First-principles data

Calculations on CH3NCH2 adsorbed on Si-terminated MnP-type RhSi(011) (axes b < a < c) with detailed balance with unit sticking on r2SCAN+rVV10//rev-vdW-DF2 (remark: the same calculation in rev-vdW-DF2 missed its lab check on binding energies) yield a log10 of the desorption rate constant in s⁻¹ (200 °C) of 0.1, a log10 of the desorption rate constant in s⁻¹ (300 °C) of 2.9 and a log10 of the desorption rate constant in s⁻¹ (400 °C) of 4.9. Calculations on TiCl₄ adsorbed on AlN(0001) with 3/4 ML F (three F per four top Al atoms) (adsorbed without dissociation, 1.00/nm²) with r2SCAN+rVV10 (remark: the slab has an unscreened polarization field; a bond of the surface opens) yield a deformation energy of the surface of 1.56 eV, a deformation energy of the adsorbate of 1.60 eV, an interaction energy of the deformed adsorbate and surface of -5.91 eV, a nonlocal dispersion term of the adsorption energy of -0.48 eV, a zero-point energy change on adsorption of 0.04 eV and a highest harmonic wavenumber of the adsorbate of 492 cm-1. Calculations on a wurtzite AlN(0001) film sandwiched between Si-terminated CoSi₂(111) electrodes under short-circuit conditions (abrupt single-domain model, 8 cation planes across the film, CoSi₂ (Fm-3m fluorite) lattice-matched to the film by strain) with RPBE on r2SCAN+rVV10 geometries (remark: the same calculation in HSE06 missed its lab check; an electrode reconstructed) yield an electron barrier (interface that the polarization points away from) of 1.62 eV, an electron barrier (interface that the polarization points toward) of 2.07 eV, a hole barrier (interface that the polarization points away from) of 2.73 eV and a hole barrier (interface that the polarization points toward) of 2.28 eV. Calculations on the recoil ejection of Ga(OH) from the surface of rearranged form of amorphous InGaZnO4 with OH (whole Ga(OH) group kicked along the outward surface normal, 3 Ga–O bonds to the surface, group's Ga atom 2.48 Å below the topmost atom, 1.16 nm² cell, 0 K) with HSE06 on r2SCAN geometries (remark: not checked against measurements; a learned potential made the glass) yield a frozen-atom removal energy (to take neutral Ga(OH) far away with every atom frozen) of 8.88 eV. Calculations on an In atom (bonded to 6 O; 3.64 Å from the defect) at interstitial H (charge -1; as a hydroxyl; nearest metals Ga at 2.4 Å, Ga at 2.7 Å, In at 2.7 Å, Ga at 2.8 Å and Ga at 3.1 Å) in a-InGaZnO (In:Ga:Zn = 2:1:1) with r2SCAN (remark: not checked against measurements; a learned potential made the glass; the structure isn't a minimum in HSE06; it may ionize in a larger cell; metals trap two of the electrons, and in HSE06 such forms are almost never as stable as charge +1; without the cell's charged background, about 0.2 eV higher per unit of positive charge; with the core hole its sign may differ) yield an initial-state In 1s binding-energy shift (relative to its element's mean in the defect-free film) of -0.71 eV and an initial-state In 1s binding-energy shift (relative to the same atom without the defect) of 0.03 eV. Calculations on the gas-phase reaction SiBr2I2 → SiBr2 + I2 with ωB97M-V//PBE0-D3(BJ) (remark: not checked against measurements) yield a reaction enthalpy at 298 K of 267.8 kJ/mol. With transition-state theory on r2SCAN+rVV10, we obtain for tricarbonyl(2,3-dimethylbutadiene)ruthenium adsorbed on a full inhibitor layer of butylphosphonic acid (bound by BuPO3H2 → PC4H10O3* + ½ H2; 5.7 per nm²) on bare (0001) face of ruthenium (at a gas pressure of 10 Pa, in a 1.57 nm² simulation cell) (remark: not checked against measurements; the reference layer relaxed to a lower form; with estimated vibrations) a log10 of the equilibrium fractional coverage by the intact molecule, ignoring reactions (250 °C) of -9.6. Calculations on wurtzite GaN with Y on 33.3% of the cation sites (stress-free, one quasi-random Ga32Y16N48 cell) with HSE06 (remark: not checked against measurements) yield a longitudinal sound speed along c at open circuit of 6.55 km/s. Calculations on tetragonal Hf₂Pt₃ (space group I4/mmm, tetragonal) (r2SCAN-relaxed structure) with r2SCAN + Boltzmann transport with a constant mean free path (remark: this method missed its lab check; the lattice has imaginary phonons at 295 K in one or more functionals; a component's sign depends on the scattering that is assumed) yield an ordinary weak-field Hall coefficient at 295 K (negative if electron-like) (field along a) of 1.11 ×10⁻¹⁰ m³/C, an ordinary weak-field Hall coefficient at 295 K (negative if electron-like) (field along c) of -0.068 ×10⁻¹⁰ m³/C and an ordinary weak-field Hall coefficient at 295 K (negative if electron-like) (averaged over directions) of 0.716 ×10⁻¹⁰ m³/C. Calculations on O_i in a-In-Ga-Zn-O (In:Ga:Zn = 1:1:2) (site of a peroxide dumbbell at defect charge 0, one O lying 1.89 and 1.97 Å from two Ga atoms, its partner 2.10 Å from Zn and 2.14 Å from In) with r2SCAN (remark: a learned potential made the glass; not checked against measurements, and a related check on crystals missed; a single hole may be bound too weakly; one site in one model; includes a lasting rearrangement of the glass) yield an effective correlation energy U of -0.38 eV. Calculations on the initial uptake of dicarbonyl(methylcyclopentadienyl)(nitrosyl)molybdenum with no inhibitor on bare Mo(110) vs. amorphous Si₃N₄ (4.3 nm⁻² NH₂, 4.3 nm⁻² NH) (at 10 Pa precursor) with transition-state theory on optB88-vdW//r2SCAN+rVV10 (no better than guessing on published processes) (remark: r2SCAN+rVV10 missed its lab check on sticking probabilities; first steps on ideal surfaces, not a film's selectivity; one patch of a glass that a learned potential made; the slab has a lower form; this approach missed its lab check on selectivity; uptake on Mo(110) may be too high) yield a log10 of the uptake rate on Mo(110) over that on Si3N4 (150 °C) of 9.8, a log10 of the uptake rate on Mo(110) over that on Si3N4 (250 °C) of 9.0 and a log10 of the uptake rate on Mo(110) over that on Si3N4 (350 °C) of 8.4. With r2SCAN+rVV10, we obtain for benzotriazole adsorbed on bare RuAl(110) (adsorbed without dissociation, 1.00/nm²) a shortest bond from adsorbate C to surface Ru of 2.18 Å, a shortest bond from adsorbate N to surface Ru of 2.13 Å, a largest change in N-N bond length on adsorption of 0.080 Å, a largest change in C-C bond length on adsorption of 0.060 Å and a largest change in C-N bond length on adsorption of -0.011 Å. With HSE06 on r2SCAN geometries, we obtain for an O atom (bonded to 3 In and 1 Zn; 2.81 Å from the defect) at interstitial H (charge +1; as a hydroxyl; nearest metals Zn at 2.3 Å, In at 2.6 Å, Ga at 2.7 Å, In at 2.7 Å and In at 2.9 Å) in a-InGaZnO (In:Ga:Zn = 4:1:1) (remark: such values missed their lab check; a learned potential made the glass; includes a lasting rearrangement of the glass) a quadrupole coupling C_Q of ¹⁷O of 3.13 MHz. With one-shot HSE06 on r2SCAN+rVV10 orbitals and geometries, we obtain for an unsupported 6-cation-layer Hf₀.₅Zr₀.₅O₂ (-111) slab cleaved from the monoclinic P21/c phase (Hf and Zr in alternate planes, bare, doped with 2 La for Hf and 1 O vacancy per 44 Å² cell, dopants in the outermost cation layer) (remark: not checked against measurements) a solution energy (taking up hexagonal La2O3 and giving off monoclinic HfO2) of -0.550 eV per La. With PBEsol (partly with r2SCAN force constants) + T-matrix and Boltzmann transport, we obtain for Nb on Al's site in alpha-Al2O3 (space group R-3c) (charge +2, no free-carrier scattering, 1e20 defects/cm³) (remark: the same calculation in r2SCAN missed its lab check on dopants that give free carriers; the defect's scattering is probably a little low; may not be converged in the phonon mesh) a lattice thermal conductivity at 300 K (perpendicular to c) of 26.2 W/(m K) and a lattice thermal conductivity at 300 K (along c) of 26.1 W/(m K). With PBEsol on rescaled r2SCAN geometries, we obtain for a suspended (111)-oriented film, 3.06 nm in thickness, of cubic AlNi (space group Pm-3m, cubic) (37-atomic-layer slab, Al termination on both surfaces, 300 K, current ∥ [1-21]) (remark: not checked against measurements) a ballistic conductance per width of 28.3 G₀/nm, a ballistic conductance per cross-sectional area of 0.717 ×10¹⁵ S/m², a ratio to the bulk's ballistic conductance per area of 0.683 and a ratio to the bulk's conductivity (at the same constant relaxation time) of 0.598.